Calculated properties

formula & space group & case & functional & result \\
\hline
Al$_{5}$ScB$_{2}$N$_{8}$ & P3m1 & - & GGA-PBEsol & volume 9.8 Å³ per atom \\
CaB$_{2}$S$_{4}$ & Cccm & - & GGA-PBEsol & lowest optical phonon at the zone centre (negative if imaginary) 89.63 cm⁻¹; mean electronic relative permittivity 5.576; long-wavelength refractive index (mean over directions) 2.361 \\
CuLi$_{2}$SbS$_{4}$ & Pc & - & HSE & theoretical smallest direct gap 2.153 eV; median energy of the optical transitions 6.664 eV \\
Sb2Au2Sn & P3m1 & - & PET-MAD-S 1.6 (machine-learned potential) & shear modulus (Hill average) 12.30 GPa; Young's modulus (Hill average) 34.57 GPa; elastic constant C11 73.33 GPa; elastic constant C12 46.72 GPa; elastic constant C13 58.95 GPa; elastic constant C33 77.57 GPa \\
GaYCO & P6$_{3}$mc & - & ωB97X & onset of strong absorption (10 per μm) 8.281 eV; reflectance at 589 nm 12.82 %; refractive index at 589 nm 2.115; extinction coefficient at 589 nm 0.000; refractive index at 193 nm 2.472; extinction coefficient at 193 nm 0.000 \\
Y2Sc2O & P4/mmm & at 4 GPa & r2SCAN-L & density of states within about 0.2 eV of the Fermi level 1.060 states/eV per atom \\
TeAsBr & C2/m & - & r2SCAN+D3(BJ) & bulk modulus 25 GPa \\
Ba6Mn2N6O & R-3 & - & HSE & energy of formation -0.73 eV per atom \\